DFT results

Measurements on Nb2SnC (P63/mmc) find a resistivity of 57.7 μΩ cm (211 MAX phase, 300 K).
Q: What does PBEsol + SOC give for Nb2SnC MAX phase in P63/mmc?
A: The resistivity at 300 K (a) is 12 μΩ cm and the resistivity at 300 K (c) is 28 μΩ cm.

Q: What does r²SCAN give for BaSeO3 in P21/m?
A: The highest mode slope is 4.2 cm-1/GPa, the highest mode Gruneisen parameter is 0.26, the least Gruneisen parameter of modes from 50 cm-1 is 0.06 and the bulk modulus is 48 GPa.

Task: estimate the r²SCAN result for CsTcO4 in Pnma (remark: without LO-TO splitting).
Answer: highest zone-center phonon frequency 961 cm-1

Task: estimate the r²SCAN result for AgSc(SO4)2 in C2/m, No. 12.
Answer: nearest neighbours (S–O) 1.45 Å, nearest neighbours (Sc–O) 2.05 Å and nearest neighbours (Ag–O) 2.33 Å